Calculated properties

In experiments on MgGa2O4 (spinel, Fd-3m), the density is 5.298 g/cm³ (X-ray density). r2SCAN predicts that inverse spinel magnesium gallate (Imma) has a calculated density of 5.35 g cm⁻³, a formation energy with respect to competing phases of 6 meV atom⁻¹ and a cohesive energy per atom of 5.07 eV/atom.

r2SCAN gives a (111) slab of Co10AlB3 (Fm-3m) a r²SCAN adsorption energy of H of -0.859 eV, a r²SCAN adsorption energy of CO of -2.14 eV and a difference in adsorption energy (H minus CO) at the r2SCAN level of 1.28 eV.

r²SCAN+rVV10 predicts that AgVP2Se6 (P1) has an energy barrier for interlayer sliding of 1.81 meV/Å^2.

r²SCANh gives Zn8MoTe7O32 (C2) a ΔHf of -1.34 eV/atom.

PBEsol gives MgHf3Fe8 (R3m) a ΔHf of -0.25 eV/atom.

r²SCAN+rVV10 predicts that a (310) slab of Zr3Ge2 (P4/mbm) has a work function of 3.86 eV.

r²SCANh gives CaZn7Ta8O28 (C2) a ΔHf of -2.60 eV/atom.

r²SCAN+rVV10 predicts that a (0001) slab of lithium borocarbide (P63/mmc) has a surface energy of 1.42 J/m².

LDA predicts that V4GaC3 (P63/mmc) has a calculated density of 6.49 g cm⁻³, a formation energy with respect to competing phases of -6 meV atom⁻¹ and a density of states at the Fermi level of 0.31 per eV per atom.

r2SCAN predicts that a (01-15) slab of PuNi3-type NdIr3 has a work function of 3.98 eV.

HSE06 gives AgCuHgSnSe4 (I-4) a theoretical band gap Eg of 0.27 eV.

derived from a search for surface states (r²SCAN+rVV10) predicts that ordered CdTe0.875S0.125 (F-43m) has a bulk bandgap retention at the surface with a semilocal functional of 100 %.